First-principles data

- Ga$_{3}$Rh$_{2}$Ca (Cmcm, No. 63): DFT (r2SCAN) width of hyperbolic range 0.00 eV, mean interband ε2 from 800 to 2500 nm 41
- Zn$_{2}$Co$_{5}$SiB$_{2}$ (P4/mbm, No. 127): DFT (r2SCAN) volume 9.8 Å³ per atom
- In$_{2}$Ba$_{3}$O$_{5}$Te (P4/mmm, No. 123): GW (G0W0@HSE06) calculated least direct gap 1.53 eV, quasiparticle weight at valence top 0.80, quasiparticle weight at conduction bottom 0.83
- UO$_{2}$(C$_{2}$O$_{4}$)·3H$_{2}$O (P2$_{1}$/c, No. 14): r²SCAN+rVV10 shear modulus 6.8 GPa, Young's modulus 17.6 GPa, Poisson ratio 0.30, density 3.27 g/cm³, hydrostatic bulk modulus 11.0 GPa, universal anisotropy index 5.3
- Nb$_{5}$Ge$_{3}$ (P6$_{3}$/mcm, No. 193): DFT (r2SCAN) field gradient Vzz (Ge) 8.42 ×10²¹ V/m², field gradient's asymmetry (Ge) 0.79, quadrupole coupling size (Ge) 39.9 MHz, highest NQR line (Ge) 6.30 MHz
- InZnHf$_{2}$ (P4/mmm, No. 123): DFT (r2SCAN) states at Fermi level with spin-orbit coupling 0.70 per eV per atom
- Ga$_{4}$V$_{2}$Er (I4/mmm, No. 139): DFT (r2SCAN) shear modulus 74.4 GPa, Young's modulus 180 GPa, Poisson ratio 0.21, density 7.96 g/cm³, hydrostatic bulk modulus 104 GPa, universal anisotropy index 0.27
- Al$_{3}$Cu$_{2}$PdZr$_{2}$Hf (Amm2, No. 38): DFT (r2SCAN) resistivity times mean free path along worst axis 40.3 ×10⁻¹⁶ Ω m²
- SnCdCaCl$_{6}$ (P$\bar{3}$1c, No. 163): r²SCAN+rVV10 field gradient Vzz (Ca) 0.50 ×10²¹ V/m², field gradient's asymmetry (Ca) 0.00, quadrupole coupling size (Ca) 0.494 MHz, highest NQR line (Ca) 0.106 MHz, field gradient Vzz (Cd) 0.30 ×10²¹ V/m², field gradient's asymmetry (Cd) 0.00
- NpMnNa$_{2}$S$_{4}$ (P2/m, No. 10): DFT (r2SCAN) volume 21.4 Å³ per atom
- ZnAuCu$_{4}$ (P2$_{1}$/m, No. 11): DFT (r2SCAN) mean Bader basin volume (Cu) 11.7 Å³, mean Bader basin volume (Au) 18.4 Å³, mean Bader basin volume (Zn) 11.6 Å³
- MnCa$_{3}$Br$_{2}$Cl$_{6}$ (C2/m, No. 12): r²SCAN+U+rVV10 calculated least direct gap 4.54 eV
- Mn$_{4}$LaAs$_{12}$ (Im$\bar{3}$, No. 204): DFT (r2SCAN) magnetic moment 0.00 μB per atom
- ordered K$_{0.5}$Na$_{0.5}$BeF$_{3}$ (C2/c, No. 15): DFT (r2SCAN) elastic constant (C46) -3.1 GPa
- SrMg2RhGa (P4/mmm): DFT (r2SCAN) calculated band gap 0.00 eV
- Cd$_{3}$RhY$_{10}$ (P6$_{3}$/mmc, No. 194): DFT (r2SCAN) (remark: metallic, and in good metals electrons carry most of the heat) bulk over shear modulus 2.10, longitudinal sound speed 3.98 km/s, transverse sound speed 2.15 km/s, mean sound speed 2.40 km/s, Debye temperature 234 K, minimum lattice thermal conductivity 0.49 W/(m K)
- Rh$_{14}$NiMn (P4/mmm, No. 123): DFT (r2SCAN) states at the Fermi level per eV per atom of its element (Mn 3d) 0.55, states at the Fermi level per eV per atom of its element (Ni 3d) 1.16, states at the Fermi level per eV per atom of its element (Rh 4d) 1.19
- C$_{15}$H$_{11}$NO$_{3}$S (P$\bar{1}$, No. 2): r²SCAN+rVV10 volume 10.3 Å³ per atom
- Sn$_{2}$AgSbSe$_{4}$ (P2/m, No. 10): r²SCAN+rVV10 permittivity at 633 nm (ε1) -4.1, permittivity at 633 nm (ε2) 27
- In$_{11}$Te$_{16}$ (P$\bar{4}$m2, No. 115): r²SCAN+rVV10 nearest neighbours (In–Te) 2.81 Å
- TlCs$_{2}$Br$_{5}$ (Pnma, No. 62): r²SCAN+rVV10 band centre from the valence band top (filled shells, Br 4p) -1.30 eV
- V6CrFe2 (P-3m1): DFT (r2SCAN) absorption of a small sphere in water (400 to 700 nm) 10 μm²/μm³, absorption of a small sphere in water (700 to 1350 nm) 3.7 μm²/μm³
- Cl4FeRb (#62): r²SCAN+U+rVV10 formation energy -1.50 eV per atom
- AlGa$_{10}$Mg$_{6}$ (P$\bar{3}$1m, No. 162): DFT (r2SCAN) mean Bader basin volume (Mg) 6.5 Å³, mean Bader basin volume (Ga) 26.1 Å³, mean Bader basin volume (Al) 19.5 Å³